Computed values

| compound | space group | theory | unscreened Drude ħω_p [eV] | smallest principal Drude plasma energy ħω_p [eV] | lowest volume plasmon energy E_p [eV] | −ε_1/ε_2 at 633 nm | solar-weighted absorptance of an optically thick sample [%] | luminous transmittance of a 10 nm thick film [%] |
|---|---|---|---|---|---|---|---|---|
| tetragonal Y₂Cu₃AuGa₄ | P4̄m2 | DFT (r2SCAN) | 5.88 | 5.52 | 13.87 | 0.83 | 35 | 38 |